r²SCAN+rVV10 run on tetragonal LiLaOTe in P4/nmm, No. 129 finished: net magnetization = 0.00 Bohr magnetons per atom
DFT-HSE06 run on tetragonal Ga2MoO6 in P42/mnm, No. 136 finished: calculated E_gap = 2.00 eV
DFT-r2SCAN run on orthorhombic HfO2 in Pbca, No. 61, (100) facet finished: surface energy = 1.59 J m-2
DFT-HSE06 run on tetragonal ZnGeMoO6 in P42nm, No. 102 finished: average volume per atom = 10.4 A^3/atom
r²SCAN+rVV10 run on trigonal Dy6H8O3Cl4 in P3m1, No. 156 (remark: or more) finished: effective electron mass mn* in the direction of largest mass = 50 m₀, hole effective mass in the heaviest direction = 50 m₀
r²SCAN+rVV10 run on cubic TiO2 in Pm-3m, No. 221 finished: formation energy = -3.28 eV atom⁻¹ [experiment: TiO2 (phase not stated): formation enthalpy = -944.7 kJ/mol (298 K)]
DFT-r2SCAN run on monoclinic Na2HfGeO5 in P21/c, No. 14 finished: r2SCAN-calculated ε_inf = 3.24
DFT-HSE06 run on monoclinic SrMn15TeS15 in Cm, No. 8 finished: calculated E_gap = 2.66 eV
DFT-r2SCAN run on orthorhombic WMn2Pt5 in Cmmm, No. 65 finished: net magnetization = 0.86 Bohr magnetons per atom
DFT-r2SCAN run on cubic W3Co2SiC in Fd-3m, No. 227 finished: largest local moment = 1.38 μB, magnetisation μ0M = 0.43 T, spin polarization ratio at the Fermi energy (absolute value) = 25 %, E(lowest non-FM order) − E(FM) = 11 meV per magnetic atom
DFT-r2SCAN run on UB6O12 in R-3 finished: ρ = 3.02 g cm⁻³, energy of cohesion = 6.66 eV atom⁻¹
DFT-r2SCAN run on rhombohedral CaPbAlNbO6 in R3, No. 146 finished: average volume per atom = 11.6 A^3/atom
DFT-r2SCAN run on rhombohedral CaSnF6 in R-3, No. 148 finished: ρ = 3.33 g cm⁻³, signed distance to the hull of all other phases (positive above) = -90 meV atom⁻¹, energy of cohesion = 4.62 eV atom⁻¹
r²SCAN+rVV10 run on tetragonal Ba2Sr6LaAsS8 in P42/mnm, No. 136 finished: average volume per atom = 28.8 A^3/atom
DFT-r2SCAN run on cubic Fe6GaGe in Fm-3m, No. 225 finished: net magnetization = 1.87 Bohr magnetons per atom
DFT-r2SCAN run on orthorhombic Sc3O4 in Cmcm, No. 63, (023) facet finished: surface energy = 1.29 J m-2
r²SCAN+D4 run on BiOF in Pnma finished: formation energy = -1.94 eV atom⁻¹
DFT-r2SCAN run on trigonal Sr4ZrTiGe2O12 in P3221, No. 154 finished: net magnetization = 0.00 Bohr magnetons per atom
r²SCAN+rVV10 run on orthorhombic Na3Sr2GaAs2Te2 in Ibam, No. 72 finished: average volume per atom = 28.8 A^3/atom
DFT-r2SCAN run on InGa3Sb3As in Pmn21, (230) surface finished: surface energy = 0.46 J m-2
DFT-r2SCAN run on monoclinic Mg2NbN3 in P21/c, No. 14 finished: ρ = 4.83 g cm⁻³, signed distance to the hull of all other phases (positive above) = 11 meV atom⁻¹, energy of cohesion = 5.27 eV atom⁻¹
r²SCAN+rVV10 run on cubic ordered Mg0.75Zn0.25O in Pm-3m, No. 221, (310) facet finished: surface energy = 1.68 J m-2
DFT-r2SCAN run on trigonal Zr9C2N4 in P-3c1, No. 165 finished: formation energy = -1.29 eV atom⁻¹
DFT-PBEsol run on C15 HfW2 in Fd-3m, No. 227, (100) facet finished: surface energy = 3.49 J m-2